{"formula": "monoclinic HfO2", "case": "cobalt interstitial, overall spin moment 2 μB when the defect charge is +1, 1 μB when it is 0, metastable arrangement when it is +1", "xc": "HISS", "remark": "such barriers missed their lab check, and real ones can be far lower", "electron capture barrier E_b (classical, CCD, initial charge state q = +1) [eV]": 0.01, "Marcus barrier for electron capture in charge state +1 [eV]": 0.00}
{"formula": "quartz (SiO2)", "sg": "P3_221", "case": "complex formed by a carbon substitutional on silicon and an oxygen vacancy defect, charge state -2", "xc": "r²SCAN", "remark": "such values missed their lab check", "O 1s E_B(defective) − E_B(pristine) in the initial-state picture for an atom 1.4 Å from the defect centre [eV]": -1.95, "O 1s E_B(defective) − E_B(pristine) in the initial-state picture for an atom 1.8 Å from the defect centre [eV]": -2.04, "O 1s E_B(defective) − E_B(pristine) in the initial-state picture for an atom 2.6 Å from the defect centre [eV]": -5.00, "O 1s E_B(defective) − E_B(pristine) in the initial-state picture for an atom 2.8 Å from the defect centre [eV]": -1.85, "O 1s E_B(defective) − E_B(pristine) in the initial-state picture for an atom 3.0 Å from the defect centre [eV]": -2.08, "O 1s E_B(defective) − E_B(pristine) in the initial-state picture for an atom 3.1 Å from the defect centre [eV]": -2.21}
{"formula": "Si_Ni in δ-Ni2Si(100) (Ni-terminated, 0.7 Å below the surface)", "case": "lattice parameters b < a < c", "xc": "rev-vdW-DF2", "h_Si above the clean-surface top atomic plane [angstrom]": -0.06, "off-center displacement of Si [angstrom]": 0.62, "nearest-neighbor Si–Ni distance [angstrom]": 2.36, "d_Si–Si (Si atom to closest Si) [angstrom]": 2.36, "Si Bader charge [e]": 0.04, "max. host atom displacement [angstrom]": 0.28}
{"formula": "hydroxylated rutile SnO2(110), with 4.7 terminal OH and 4.7 bridging OH per nm², after replacing 9.3 OH per nm² by F", "case": "1.29 nm² slab cell", "xc": "r2SCAN+rVV10", "remark": "sensitive to the slab's thickness", "⟨q_Bader⟩ before modification, surface Sn sites taking up 1 added F [e]": 2.60, "mean net atomic charge (Bader) after modification, surface Sn with 1 added F neighbours [e]": 2.65, "mean Sn–O back-bond length before modification, for back bonds that stay intact, surface Sn bonded to 1 of the added F [angstrom]": 2.078, "average backbond length to O after the modification for surface Sn bound to 1 of the added F (intact backbonds only) [angstrom]": 2.089}
{"formula": "isolated Cu adatom on Ir(111) covered with 0.25 ML of C", "xc": "RPBE", "remark": "not checked against measurements; the added element's arrangement is assumed", "E_d (hopping, easiest direction) [eV]": 0.761}
{"formula": "Si–N bond-breaking reaction between HF and Si(NH2)3-NHSi(OH)3 (silicon nitride in the cluster approximation) under aqueous conditions", "case": "1 M etchant, 3 more waters treated explicitly, associative channel", "xc": "r2SCAN-D4/SMD//B3LYP-D4", "remark": "this method missed its lab check", "reactant-complex free energy at 25 °C, referenced to the free reactants [kJ mol⁻¹]": -20.5, "G_rel of the 1st TS (forming Si–F bond, 25 °C, zero at separated reactants) [kJ mol⁻¹]": 3.1, "Gibbs free energy at 25 °C of adduct intermediate Int1 referenced to the infinitely separated reactants [kJ mol⁻¹]": -52.9, "Gibbs energy ΔG of transition state 2 (transfer of hydrogen) relative to the infinitely separated reactants at 25 °C [kJ mol⁻¹]": -23.9, "Gibbs free energy change from the separated reactants to the second intermediate, an adduct, at 25 °C [kJ mol⁻¹]": -40.3, "free energy of the H-transfer transition state TS3 relative to the isolated reactants at 25 °C [kJ mol⁻¹]": -22.0}
{"formula": "TiO2 in its rutile form", "case": "(101) film strained 25% of the way to the lattice of RhO2, space group P21/c, the ideal rutile cell's axes", "xc": "PBEsol", "remark": "the same calculation in PBEsol on the r2SCAN+rVV10 structure missed its lab check; its symmetry isn't settled", "optical dielectric constant ε_opt (E ∥ a)": 7.41, "ion-clamped dielectric constant along b": 7.35, "ε_∞ (E ∥ c)": 8.83}
{"formula": "α-Ge", "case": "zinc interstitial, total magnetization (μB): 0 for q = +2, 1 for q = +1", "xc": "HISS", "remark": "such values missed their lab check", "emission linewidth at 0 K for electron capture by the +2 charge state [eV]": 0.04, "full width at half maximum of the emission band at 0 K for hole capture at charge +1 [eV]": 0.04}
{"formula": "RhP3", "sg": "Im-3", "case": "r2SCAN structure", "xc": "r2SCAN + Boltzmann transport with a constant mean free path", "remark": "not checked against measurements; its Fermi surface is small, so slight doping could change this greatly", "three-axis average of the transverse orbital MR at a field-mean free path product of 100 T nm [%]": 2.5, "three-axis average of the transverse orbital MR at a field-mean free path product of 1000 T nm [%]": 140, "longitudinal orbital MR ratio [ρ(B) − ρ(0)]/ρ(0) at Bℓ = 100 T nm, three-axis mean [%]": 0.36, "longitudinal orbital MR ratio [ρ(B) − ρ(0)]/ρ(0) at Bℓ = 1000 T nm, three-axis mean [%]": 4.1}
{"formula": "Σ13 (510)[001] symmetric tilt grain boundary in CsCl-type NiAl", "xc": "r²SCAN", "remark": "not checked against measurements", "GB energy [J/m^2]": 1.153, "areal excess volume [angstrom]": 0.30}
{"formula": "silicon dangling bond back-bonded to one silicon and two germanium atoms near the interface of HfO2/SiO2 on Si0.75Ge0.25(001) biaxially strained to match silicon", "case": "0.6 Å into the Si0.75Ge0.25 from interface 4, the lower (001) face of Si0.75Ge0.25 against SiO2, total charge 0, reaction: Si-H + HF → Si-F + H2", "xc": "HISS", "remark": "one path at one site in one model; the products have a lower arrangement; not checked against measurements", "activation energy of the reverse reaction [eV]": 2.06, "ΔE = E_final − E_initial [eV]": -0.19}
{"formula": "Y3In5", "sg": "Cmcm", "case": "geometry optimized at the r²SCAN level, axis convention b < a < c", "xc": "LAK + Boltzmann transport with a constant mean free path", "remark": "not checked against measurements", "three-axis average of the transverse orbital MR at a field-mean free path product of 100 T nm [%]": 4.1, "three-axis average of the transverse orbital MR at a field-mean free path product of 1000 T nm [%]": 74, "longitudinal orbital MR ratio [ρ(B) − ρ(0)]/ρ(0) at Bℓ = 100 T nm, three-axis mean [%]": 1.8, "longitudinal orbital MR ratio [ρ(B) − ρ(0)]/ρ(0) at Bℓ = 1000 T nm, three-axis mean [%]": 20}